(101) surface of α-cristobalite SiO2 with a single-silanol density of 4.9 nm⁻², C atom (in C4H14N3Zr; bonded to 3 H and N; one of 4 alike) of the adsorbed product of the step O-Zr(NMe2)3* + NH3 → O-Zr(NH2)(NMe2)2* + HNMe2 (earlier: Zr(NMe2)4 binds at O-H and loses NMe2 as HNMe2), coverage 0.61 per nm² / r2SCAN ΔSCF on r2SCAN+rVV10 geometries (remark: not checked against measurements; the product may have lower forms) / C 1s core-level shift (CLS) vs. gas-phase Zr(NMe2)4 C bonded to 3 H and N, mean of 8 alike atoms: -0.12 eV / initial-state part of the C 1s shift (relative to C bonded to 3 H and N in gaseous Zr(NMe2)4, a mean over 8 such atoms): 0.43 eV / screening part of the C 1s XPS binding-energy shift relative to C bonded to 3 H and one N in gas-phase TDMAZ, averaged over 8 such atoms: -0.55 eV